Computed values

When Zr6BiSb [Pm-3] is calculated with r2SCAN, the a-axis length is 5.649 Å.
When CoAg [P-3m1] is calculated with PBEsol, the a-axis length is 2.679 Å and the length of lattice vector c is 17.69 Å.